Formula, Symmetry, Case, Theory, Remark, Result, measured
YLi2O6I, "R-3, rhombohedral", -, r2SCAN, -, computed largest gap near E_F 3.713 eV; computed E_LUMO − E_HOMO 3.713 eV, -
Zn2Cd5Se3Te4, "P1, triclinic", "neutral point defect Zn_{Te} (site 3 of 4), 28-atom cell", GW (G0W0 from HSE06), doubtful, computed largest gap near E_F 1.113 eV; computed E_LUMO − E_HOMO 1.113 eV, -
CsRbHCl, R3m, "neutral H vacancy, 28-atom cell", DD-PBE0, -, computed largest gap near E_F 3.084 eV; computed E_LUMO − E_HOMO 2.274 eV; total spin magnetic moment of the cell 1 μB; highest spin moment of any atom 0.016 μB, -
chalcopyrite ZnSiP2, "I-42d, tetragonal", "point defect Ge_{Si}, 1 in 8", HSE06, -, computed largest gap near E_F 2.003 eV; computed E_LUMO − E_HOMO 2.003 eV, "undoped ZnSiP2 (chalcopyrite, I-42d): band gap = 2.07 eV (pseudodirect)"
TiVO4, Pca21, "Cr substituting for V, 25% Cr", HISS, "doubtful: the cells may differ in a second way, such as a distortion that only some of them made, so their differences needn't come from the stated change", computed largest gap near E_F 3.241 eV; computed E_LUMO − E_HOMO 3.241 eV, -
AlZnSiN3, "P1, triclinic", "point defect Pb_{Al}, 1 in 6", HSE06, -, computed largest gap near E_F 1.811 eV; computed E_LUMO − E_HOMO 0.942 eV; total spin magnetic moment of the cell 1 μB; highest spin moment of any atom 0.179 μB, -
spinel Ni2GeO4, -, "point defect Nb_{Ge}, 1 in 4", r2SCAN, -, computed largest gap near E_F 2.048 eV; computed E_LUMO − E_HOMO 0.000 eV, -
Cu2AgPS4, "Pmn2_1, orthorhombic", "point defect Sn_{Cu}, 1 in 8", HSE06, doubtful, computed largest gap near E_F 0.739 eV, -
ZnCd2SSe2, "Pm, monoclinic", -, PBE0, -, computed largest gap near E_F 2.318 eV; computed E_LUMO − E_HOMO 2.318 eV, -
MoO3-II, "P2_1/m, monoclinic", "point defect In_{Mo}, 1 in 8", r2SCAN, -, computed largest gap near E_F 0.994 eV; computed E_LUMO − E_HOMO 0.994 eV, undoped MoO3 (Pnma): optical gap = 3.05 eV
CuSc4YS8, "R3m, rhombohedral", "neutral point defect v_{Sc} (4-fold site), 28-atom cell", SCAN+rVV10, -, computed largest gap near E_F 1.695 eV; computed E_LUMO − E_HOMO 0.000 eV, -
Al4PAsSb2, "P3m1, trigonal", -, HSE06, -, computed largest gap near E_F 1.066 eV; computed E_LUMO − E_HOMO 1.066 eV, -